Computed values

With HSE06, we obtain for a gallium vacancy near the interface of SiO2 with the two polar faces of GaN (3.9 Å into the GaN from interface 2, the N face, (000-1), of GaN against SiO2, at a site bonded to 4 N) (remark: one site in one model; the defect moves or rebonds away from this site; not converged with the cell's size; an unsure charge correction; this method missed its lab check) a thermodynamic transition level ε(+3/0) relative to the valence band maximum of amorphous SiO2 of 2.24 eV and a trap level (+3/0) below EC of a-SiO2 of 5.24 eV.
With HSE06, we obtain for interstitial hydrogen near the SiO2/Si(111) heterointerface (5.2 Å into the amorphous SiO2 from interface 1, bonded to 1 H at charge +1, bonded to 1 H at charge -1) (remark: one site in one model; its rebonding leaves an atom further out short of a bond; the defect moves or rebonds away from this site; this method missed its lab check) a thermodynamic transition level ε(0/-1) relative to the valence band maximum of amorphous SiO2 of 4.52 eV and a trap level (0/-1) below EC of a-SiO2 of 2.95 eV.